crystal & system & functional & remark & result \\
\hline
H/Ge(110) surface, H-covered everywhere but the reaction site & reaction B(CH3)3(g) → B(CH3)2* + CH3* (dissociative adsorption) at two bonded surface atoms (bare Ge and bare Ge), in-plane supercell area 1.36 nm² & rev-vdW-DF2//r2SCAN+rVV10 & r2SCAN+rVV10 missed its lab check on barriers & activation barrier relative to the adsorbed state 0.86 eV; ETS relative to separated reactants 0.53 eV; reverse activation energy 1.31 eV; energetic span δE, max(Ej − Ei) with state j after state i 0.86 eV \\
Si(110) whose top-layer Si atoms each carry one H & etch step (*Si)(*SiH)2SiBr + Br(g) → (*SiH)2SiBr2 + *Si• (Br• breaking the Si-Si back bond), 1.25 nm² slab cell & r2SCAN+rVV10 & this method missed its lab check on barriers; a barrierless path may exist; a lower path may exist; semilocal DFT tends to lower or remove radicals' barriers; the etchant has already bound at the start; the saddle may be that of another motion & E_act relative to an intermediate state 0.38 eV \\
bare β-Ga2O3(010) & etch step CH2F2(g) → CH2F (on 1 O) + F (on 2 Ga), with the surface's O-Ga formed (CH2F2 breaking its C-F bond), 1.37 nm² cell & RPBE//r2SCAN+rVV10 & not checked against measurements; the surface is metastable, as it has a lower form & activation barrier relative to the adsorbed reactants 1.17 eV; TS energy relative to isolated reactants 1.18 eV; reverse activation energy 2.58 eV \\
(101) surface of α-cristobalite SiO2 with 4.9 Q³ silanols per nm² & reaction B-O-H* + SiCl4 → B-O-SiCl3* + HCl (next cycle's ligand exchange; following O-H* + BCl3 → O-BCl2* + HCl and then O-BCl2* + H2O → O-BCl(OH)* + HCl and then O-BCl(OH)* + H2O → O-B(OH)2* + HCl; the grafted B is bonded to one O of the surface), A_cell = 1.63 nm² & r2SCAN+rVV10 & this method missed its lab check on barriers & energy barrier relative to the adsorbed reactants 1.09 eV; TS energy relative to isolated reactants 0.64 eV; backward activation energy from the adsorbed product complex 1.18 eV; overall kinetic barrier (largest E_later − E_earlier over all pairs of states, counting desorption) 1.09 eV \\
bare W(110) surface & reaction SiH3(NiPr2) → SiH3* + NiPr2* (dissociative adsorption), in-plane supercell area 1.13 nm² & RPBE//r2SCAN+rVV10 & r2SCAN+rVV10 missed its lab check on barriers & activation barrier relative to the adsorbed state 1.32 eV; ETS relative to separated reactants -0.71 eV; reverse activation energy 0.29 eV \\
H-covered Ge(001)-2×1 & reaction GeH4(g) + H* → GeH3* + H2(g) (exchange with a surface group; the molecule's Ge atom gives one of its own H atoms to the leaving group, and takes the surface's) at a surface Sn atom next to Ge, in-plane supercell area 2.56 nm² & HSE06-D3(BJ)//r2SCAN+rVV10 & not checked against measurements & activation barrier relative to the adsorbed state 2.15 eV; ETS relative to separated reactants 1.83 eV; overall kinetic barrier for reaction and desorption (largest cumulative climb between any state and a later one) 2.15 eV \\
Si0.5Ge0.5(100), with OH on each dimer's Si and H on its Ge, on alternate sides of the row & etch step (*GeH)(*Si)2Si(OH) + HF(g) + H2O(g) → (*GeH)(*Si)SiF(OH) + *SiH + H2O(g) (HF breaking the Si-Si back bond, with H2O as the proton's relay), at the Si that starts bonded to O at 1.66, Si at 2.35, Si at 2.36 and Ge at 2.47 Å, whose 2.35 Å bond breaks, 1.22 nm² cell & rev-vdW-DF2//r2SCAN+rVV10 & r2SCAN+rVV10 missed its lab check on barriers; one random arrangement of the alloy; other bonds change too & activation barrier relative to the adsorbed reactants 1.47 eV; TS energy relative to isolated reactants 0.22 eV; backward barrier from the surface-bound products 1.29 eV; overall barrier height (greatest energy of any state above any preceding one, desorption steps included) 1.47 eV \\
bare WC(0001), ending in W & etch step CF4(g) → CF3 (on 3 W) + F (on 1 W) (CF4 breaking its C-F bond), 0.88 nm² cell & r2SCAN+rVV10 & not checked against measurements & activation barrier relative to the adsorbed state 1.45 eV; transition state energy with respect to the separated reactants 1.22 eV; reverse activation energy 2.57 eV; highest overall barrier between any state and a later state on the energy profile 1.45 eV \\
non-crystalline HfOF2 & ligand transfer F* + Al(CH3)3 → CH3* + AlF(CH3)2, which hands CH3 to a top Hf atom (originally bonded to 6 F), 1.39 nm² slab cell & ωB97M-V//r2SCAN+rVV10 & r2SCAN+rVV10 missed its lab check on barriers; a higher saddle may lie on the way; one site of one small amorphous model; the barrier may be largely the molecule's release from another site & activation barrier relative to the adsorbed state 0.50 eV; transition state energy with respect to the separated reactants -0.98 eV; backward barrier from the adsorbed product state 0.83 eV \\
otherwise H-covered InN(0001)-2×2 with N adatoms & reaction Cl* + H* → HCl(g) (recombinative desorption) at an adatom and the nearest rest atom (N-H and In-Cl), 1.30 nm² cell & RPBE//r2SCAN+rVV10 & r2SCAN+rVV10 missed its lab check on barriers; a structure isn't fully relaxed; no saddle was found & activation energy 3.48 eV \\
hydroxylated bixbyite In2O3(111), with 3.4 bridging OH per nm² & reaction O-H* + Ti(OiPr)4 → O-Ti(OiPr)3* + iPrOH (first ligand exchange), 1.78 nm² cell & ωB97M-V//r2SCAN+rVV10 & r2SCAN+rVV10 missed its lab check on barriers; a more strongly bound state lies off this path & activation barrier relative to the adsorbed state 0.46 eV \\
AlN(11-20) (clean surface) & reaction GaCl3(g) → GaCl2* + Cl* (dissociative adsorption; GaCl2 goes to the Al atom and Cl to the N atom) at two bonded surface atoms (bare Al and bare N), A_cell = 1.07 nm² & r2SCAN+rVV10 & this method missed its lab check on barriers & energy barrier relative to the adsorbed reactants 3.05 eV; TS energy relative to isolated reactants -0.55 eV \\